DFT results

Li₇Ag₅S₆ [C2] by r2SCAN+rVV10 => E_f -0.90 eV atom⁻¹
TaPt2 [Cmcm] by DFT (r2SCAN) => calculated band gap E_g 0.00 eV
Sr₂ScNbO₆ [Fm3̄m] by DFT (r2SCAN) => net magnetization 0.00 μ_B/atom
Li₂Cr₃Ni₉P₇ [P6̄] by DFT (PBEsol) => ρ_calc 6.31 g cm⁻³, DOS at E_F 0.64 per eV per atom